Simulation summary

Task: estimate the r2SCAN result for RhFeZr2 (Fm-3m, #225).
Answer: density of states within about 0.2 eV of the Fermi level 0.483 states/eV per atom, mean Fermi velocity 4.813 10⁵ m/s, spin polarisation near the Fermi level 51.51 %, largest spin moment on one atom 1.906 μB and energy relative to the Cmmm structure 15.93 meV/atom

Q: What does MS-PBEl give for RuSc6Te2 (P-62m, #189) (uniaxial strain ∥ [1-100]: -0.75%) (remark: doubtful: the cells may differ in a second way, such as a distortion that only some of them made, so their differences needn't come from the stated change)?
A: The density of states within about 0.2 eV of the Fermi level is 0.934 states/eV per atom.

Q: What does HSE06 give for Mo2As2P (Cm, #8)?
A: The density of states within about 0.2 eV of the Fermi level is 0.215 states/eV per atom.

Q: What does r2SCAN give for Nb2W2CN2 (Imm2) (on the lattice of Nb2Cr2CN2)?
A: The density of states within about 0.2 eV of the Fermi level is 0.317 states/eV per atom.